Calculated properties

gaseous W(CO)4(OH2), name: aquatetracarbonyltungsten by binary-encounter-Bethe (BEB) theory on G0W0 levels//ωB97X-D3(BJ) (remark: not checked against measurements) => total electron-impact ionization cross section at 8 eV 0.295 Å², total electron-impact ionization cross section at 10 eV 1.58 Å², total electron-impact ionization cross section at 12 eV 2.74 Å², total electron-impact ionization cross section at 15 eV 4.39 Å², total electron-impact ionization cross section at 20 eV 8.61 Å², total electron-impact ionization cross section at 30 eV 15.0 Å²
otherwise hydrogen-terminated Ge(110) surface, gain peak (mostly the Ge-H stretch of GeH bonded to three Ge; the higher in wavenumber of 2 such) in the infrared difference spectrum (after less before, reacting groups only, field normal to the surface, 20 cm-1 line width) of the step H2S(g) → SH* + H* (at two bonded surface atoms (bare Ge and bare Ge)), computational cell 1.4 nm² in area by r²SCAN+rVV10 (remark: not checked against measurements; the product may have lower forms) => infrared intensity gained (per cell, as that of one line of the same height) 10 km/mol
amorphous Al2O3 with 7.2 F per nm², C atom (bonded to 2 F, and to Al of the surface) of intact adsorbed CF2, coverage 0.90 per nm² by r²SCAN+rVV10 (remark: one small patch, and a learned potential made the glass; the surface is metastable, as it has a lower form; at best metastable, as a reacted form is lower) => bond length C-F 1.28 Å, bond length C-Al (to the surface) 2.14 Å, height above the adsorbate-free surface's top heavy atom 0.2 Å
thermal ALD of Rh on Rh(111) from Rh(CH2CHCH2)3, then H2O, doses: 10 Pa for 2 s then 100 Pa for 10 s, with 5 s purges by a mean-field microkinetic model on optB88-vdW//rev-vdW-DF2 (worse than guessing on published processes) (remark: this model missed its lab check; the precursor already loosens a ligand as it lands; the model has no sink for the precursor's carbon, so any that stays limits growth; no growth of Rh, with solid C favoured; that may be false, as this functional puts deposition too far uphill) => net Rh growth per cycle (200 °C) 0.083 atoms/nm²
amorphous In-Ga-Zn oxide (In:Ga:Zn = 5:1:6), In atom (bonded to 5 O; 2.76 Å from the defect) at an O vacancy holding two H (charge +2; as one H on metal and a hydroxyl; the missing O was bonded to 1 In and 2 Zn; nearest metals Zn at 1.9 Å, Zn at 2.0 Å, In at 2.2 Å, Zn at 2.7 Å and Zn at 3.1 Å) by r²SCAN (remark: not checked against measurements; a learned potential made the glass; without the cell's charged background, about 0.2 eV higher per unit of positive charge; with the core hole its sign may differ) => initial-state In 1s binding-energy shift (relative to its element's mean in the defect-free film) 0.08 eV, initial-state In 1s binding-energy shift (relative to the same atom without the defect) 0.21 eV
surface-bound CH3CHCH2 on aluminum-terminated Ni2Al3(10-11) by detailed balance with unit sticking on optB88-vdW//rev-vdW-DF2 (remark: the same calculation in rev-vdW-DF2 missed its lab check on binding energies) => log10 of the desorption rate constant in s⁻¹ (200 °C) 0.5, log10 of the desorption rate constant in s⁻¹ (300 °C) 3.4, log10 of the desorption rate constant in s⁻¹ (400 °C) 5.4
Si(110) with one H on every top Si atom after H→I exchange of 2.4 per nm², reaction H(surface) + 1/2 I2(g) → I(surface) + 1/2 H2(g), periodic surface cell, 1.25 nm² in area by rev-vdW-DF2//r²SCAN+rVV10 (remark: r2SCAN+rVV10 missed its lab check on metals) => mean reaction energy (from zero up to this coverage) -0.89 eV
Si52N56H16 supercell representing Si-rich amorphous SiN:H with 13 at% H, one Ar atom, static, min.-energy site, 1 cell, d(center–nearest atom) = 2.11 Å in pristine glass, min. contact d(Ar···H) = 2.38 Å by r²SCAN+rVV10 (remark: the glass is a bond-switching model) => Bader charge of Ar -0.03 e, largest displacement of an atom of the glass 0.69 Å, strain energy of the glass 0.18 eV
cleavage of the Si–O bond of Si(OH)F2-OH by F⁻ in water, explicit solvation by 3 further H2O, 1 mol dm⁻³ etchant, by an associative mechanism by r²SCAN-D4/SMD//B3LYP-D4 (remark: this method missed its lab check) => Gibbs energy of the reactant complex relative to the separated reactants (25 °C) -6.5 kJ/mol, Gibbs energy of the second intermediate relative to the separated reactants (adduct, 25 °C) 51.6 kJ/mol, Gibbs energy of the product complex relative to the separated reactants (25 °C) 10.0 kJ/mol
a Si vacancy near the interface of SiO2 on the polar faces of 4H-SiC (model 3), 0.6 Å into the 4H-SiC from interface 1, the Si face, (0001), of 4H-SiC against SiO2, at a site bonded to 3 C + 1 O by TASK (remark: one site in one model; a metastable level in HSE06; the defect moves or rebonds away from this site; includes a wider rearrangement of the stack; the same calculation in HSE06 missed its lab check) => transition level above valence band of 4H-SiC (0/-1) 1.80 eV
amorphous oxide of Ga and Zn in the atomic ratio 1:5, Ga atom (neighbours O at 1.82, 1.83, 1.90 and 1.92 Å; nearest metal Zn at 2.81 Å), sample 5, generated by quenching, no defect introduced by r²SCAN (remark: not checked against measurements; a learned potential made the glass) => initial-state Ga 1s binding-energy shift (relative to its element's mean in the defect-free film) 0.15 eV
amorphous In-Ga oxide (In:Ga = 2:1), Ga atom (bonded to 5 O; 3.13 Å from the defect) at interstitial H (charge +1; as a hydroxyl; nearest metals In at 2.4 Å, In at 2.4 Å, In at 3.0 Å, Ga at 3.1 Å and Ga at 3.1 Å) by LAK on r²SCAN geometries (remark: such values missed their lab check; a learned potential made the glass) => quadrupole coupling C_Q of ⁷¹Ga -18.1 MHz
α-cristobalite SiO2(101) with 4.9 single silanols per nm², reaction B-O-H* + TiCl4 → B-O-TiCl3* + HCl (next cycle's ligand exchange; following O-H* + BCl3 → O-BCl2* + HCl and then O-BCl2* + H2O → O-BCl(OH)* + HCl and then O-BCl(OH)* + H2O → O-B(OH)2* + HCl; the grafted B is bonded to one O of the surface), 1.63 nm² cell by rev-vdW-DF2//r²SCAN+rVV10 (remark: not checked against measurements) => adsorption energy before reaction (negative if bound) -0.52 eV, reaction energy (from the separated reactants to the separated products) 0.30 eV, reaction energy (from the separated reactants to the separated products, at the best site found) 0.05 eV, reaction energy (from the separated reactants to the adsorbed products, before desorption) -0.03 eV, desorption energy of the gaseous product 0.33 eV
GeSe with an amorphous structure, reaction Ge-Ge + H2O → Ge-OH + H-Ge of one molecule with one Ge-Ge bond, for a typical Ge–Ge bond of 2.5 Å, with 2 Se and 2 Ge neighbors on the attacked atom and 2 Se and 2 Ge on the leaving atom, whose other bonds make angles of 92°, 99° and 144° with this bond by rev-vdW-DF2 on r²SCAN+rVV10 geometries (remark: barely checked against measurements; a learned potential made the glass; probably about 0.2 eV too low, to judge by coupled cluster on molecules) => transition-state energy (relative to the free gas and the empty glass) 1.64 eV, activation barrier (from the molecule's lowest state beside the bond) 2.16 eV
a-In–Ga–Zn–O with cation ratio In:Ga:Zn = 2:3:1, H atom (neighbours Zn at 1.69 Å (which has 3 O), Ga at 1.76 Å (4 O); nearest O at 2.56 and 2.65 Å) at an O vacancy holding one H (charge 0; as H on metal; the missing O was bonded to 1 In, 1 Ga and 1 Zn; nearest metals Ga at 1.9 Å, Zn at 2.0 Å, In at 2.1 Å, In at 3.2 Å and In at 3.2 Å) by LAK on r²SCAN geometries (remark: not checked against measurements; a learned potential made the glass; it may ionize in a larger cell; this form is never the stable one in HSE06) => isotropic ¹H hyperfine coupling 61.7 MHz, principal ¹H hyperfine value (smallest in size) 54.2 MHz, principal ¹H hyperfine value (middle in size) 55.9 MHz, principal ¹H hyperfine value (largest in size) 75.0 MHz
2H-AlN, Pd_Al, net magnetization 2 μB (q = -1), 1 μB (q = -2) by r²SCAN (remark: this method missed its lab check) => transition level above valence band (-1/-2) 3.07 eV, transition level below conduction band (-1/-2) 1.83 eV
aqueous Hf(OH)3-OHf(OH)3 + H3PO4 reaction (Hf–O cleavage, HfO2 cluster model), no additional explicit waters, 1 M etchant, path with the incoming group binding the metal first by LC-ωPBE-D3(BJ)/SMD//B3LYP-D4 (remark: this method missed its lab check; includes the metal's uptake of water; the metal may hold too few waters; forms with a further bridge, which can be much lower, were left out) => Gibbs energy of the reactant complex relative to the separated reactants (25 °C) -25.9 kJ/mol, Gibbs energy of the first intermediate relative to the separated reactants (with the bond whole and a new group other than water on the metal, 25 °C) -32.5 kJ/mol, Gibbs energy of the second intermediate relative to the separated reactants (with the bond whole and a new group other than water on the metal, 25 °C) -84.7 kJ/mol, Gibbs energy of the third intermediate relative to the separated reactants (with the bond whole and a new group other than water on the metal, 25 °C) -61.1 kJ/mol, Gibbs energy of the fourth transition state relative to the separated reactants (Hf-O forms, 25 °C) -49.6 kJ/mol, Gibbs energy of the fourth intermediate relative to the separated reactants (with the bond whole and a new group other than water on the metal, 25 °C) -91.6 kJ/mol
near-interface O dangling bond back-bonded to three Hf for amorphous HfO2 on monolayer MoS2, 1.4 Å into the amorphous HfO2 from interface 2, total charge 0, reaction: O-H + H′2 → O-H′ + HH′ by HISS (remark: one path at one site in one model; not checked against measurements) => energy of the initial state relative to the neutral passivated site alone and H2 in the gas 0.42 eV, energy of the final state relative to the neutral passivated site alone and H2 in the gas 0.42 eV
surface-bound CHCHNCH on aluminum-terminated NiAl(100) by r²SCAN+rVV10//rev-vdW-DF2 (remark: the same calculation in rev-vdW-DF2 missed its lab check) => formation energy (against CH4(g), NH3(g) and H2(g)) 3.21 eV
solid C2F6Te2 (SMILES FC(F)(F)[Te][Te]C(F)(F)F), molecular crystal, space group P21/c, Z = 4 in the primitive cell by r²SCAN+rVV10//rev-vdW-DF2 (remark: the same calculation in rev-vdW-DF2 missed its lab check on differences between like compounds) => static sublimation energy (no vibrations) 76.6 kJ/mol, sublimation enthalpy at 298 K 72.1 kJ/mol
Ta48Ti12N40 as a non-crystalline solid, quenched from the melt, no thermal motion by LDA + Kubo-Greenwood on PBEsol geometries (remark: the same calculation in r2SCAN missed its lab check on glasses; one sample is partly crystalline; a learned potential made the glass) => residual resistivity 215 μΩ cm
MoHCp(CO)3 adsorbed on Mo(110) precovered with 1.7 (Cp) per nm², 1.75 nm² cell by rev-vdW-DF2 (remark: an adsorbed state may be short-lived; it may split as it lands) => longest C-O bond length within the adsorbate 1.36 Å, Mo-H bond length within the adsorbate 1.94 Å
bare monoclinic ZrO2(-111), surface O atom (bonded to 2 Zr, and to Si of the adsorbate; 0.1 Å above the adsorbate-free surface's top heavy atom) beside reacted SiMe3F (split into C3H9Si (on O) and F (on Zr)), coverage 0.75 per nm² by PBEsol ΔSCF on r²SCAN+rVV10 geometries (remark: its lab check passed, but had no case like this; other products may be lower) => core-level O 1s binding energy (from the vacuum level of the adsorbate-free surface, calibrated to one measured line) 536.12 eV, core-level O 1s binding-energy shift (relative to the substrate's own line) 0.78 eV
amorphous In-Zn oxide (In:Zn = 1:5), In atom (bonded to 4 O and 1 H; to 5 O without the defect; 2.34 Å from the defect) at an O vacancy holding two H (charge +2; as one H on metal and a hydroxyl; the missing O was bonded to 2 In and 2 Zn; nearest metals Zn at 1.8 Å, In at 2.4 Å, In at 2.4 Å, Zn at 2.8 Å and Zn at 3.6 Å) by LAK on r²SCAN geometries (remark: such values missed their lab check, which had only other elements; a learned potential made the glass) => quadrupole coupling C_Q of ¹¹⁵In -236 MHz
reaction Mo(N(CH3)2)4* → Mo(CH3NCH2)(N(CH3)2)3* + H* on Si-terminated tetragonal MoSi2(112) precovered with 4.8 H per nm², slab area 1.65 × 10⁻¹⁴ cm² per cell by harmonic transition-state theory on rev-vdW-DF2 (remark: this method missed its lab check on clean surfaces' barriers; the surface itself rearranges; any barrier to entering the layer is left out; may be too fast, as any rise to the separated fragments isn't counted) => log10 of the reaction probability per collision from the gas (300 °C, if the layer doesn't block it) 0.0
rhombohedral Ga2O3 (space group R-3c), corundum phase, under uniaxial tensile stress in the [2-1-10] direction by RPBE (remark: the same calculation in r2SCAN missed its lab check; in r2SCAN an instability sets in before the peak) => ideal tensile strength (first peak of the true stress) 17.6 GPa
ferroelectric orthorhombic HfO2, H_i-Al_Hf associate, charge -1, spin 1/2, about C1 symmetry, nucleus: Hf with 7 O at 2.03 to 2.27 Å, 5.91 Å from the atom with the most spin by PBEsol on HSE06 geometries (remark: hardly checked against measurements for such a metal; this charge is never the stable one; the electron may be partly the host's own; the orbital term is left out, and may be large; the isotropic part lacks core polarization) => isotropic ¹⁷⁷Hf hyperfine coupling a 13.6 MHz, axial ¹⁷⁷Hf hyperfine coupling b (A∥ = a + 2b) 0.41 MHz
reaction Ru(Me-amd)2(CO)2* → Ru(Me-amd)(CO)2* + Me-amd* on Ru(0001) precovered with 4.4 C2H5 per nm², 1.59 nm² cell, Me-amd: N,N'-dimethylacetamidinate by rev-vdW-DF2 (remark: this method missed its lab check on clean surfaces' barriers; the layer rearranges into a higher form than its reference, and a lower one may exist; the search may have missed a lower arrangement of the layer; the clean surface was searched harder than the layer; DFT didn't follow the whole path; it binds differently on the clean surface) => energy of the transition state less that on the clean surface, both relative to the gas 2.88 eV
amorphous In-Ga-Zn oxide (In:Ga:Zn = 1:4:1), O atom (neighbours Ga at 1.82 Å (which has 4 O), Ga at 1.87 Å (4 O), Ga at 2.19 Å (5 O); 2.62 Å from the defect) at an O vacancy (charge +2; the missing O was bonded to 2 Ga and 1 Zn; nearest metals Ga at 1.6 Å, Ga at 2.4 Å, Zn at 2.7 Å, Ga at 3.0 Å and Ga at 3.5 Å), 1 eV broadening, energy scale calibrated to ZnO's measured peak by r²SCAN with half a core hole (remark: not checked against measurements; a learned potential made the glass; includes a lasting rearrangement of the glass) => peak cross-section of the O K-edge absorption (1st of 3 peaks) 0.96 Mb, peak cross-section of the O K-edge absorption (2nd of 3 peaks) 1.15 Mb, peak cross-section of the O K-edge absorption (3rd of 3 peaks) 0.83 Mb
gaseous BBr3(py), name: tribromo(pyridine)boron by binary-encounter-Bethe (BEB) theory on Hartree-Fock orbitals with an ωB97M-V threshold (remark: this method missed its lab check) => peak total electron-impact ionization cross section 25.1 Å²
first transition state for In–P bond cleavage in In(OH)2(H2O)-PH2 (InP cluster model) by HF in water, 6 further explicit waters, etchant at 1 mol/L, a path on which the metal first binds the new group; at this point: H transfer by B3LYP-D4/C-PCM => In-P distance (bond to the leaving group) 2.531 Å, magnitude of the imaginary frequency 735 cm-1
amorphous In-Ga oxide (In:Ga = 1:1), O atom (bonded to 2 In and 1 Ga; 2.44 Å from the defect) at interstitial H (charge -1; as a hydroxyl; nearest metals In at 2.5 Å, In at 2.5 Å, In at 2.6 Å, In at 2.8 Å and Ga at 3.0 Å) by LAK on r²SCAN geometries (remark: such values missed their lab check; a learned potential made the glass; metals trap two of the electrons, and in HSE06 such forms are almost never as stable as charge +1; includes a lasting rearrangement of the glass) => quadrupole coupling C_Q of ¹⁷O 4.00 MHz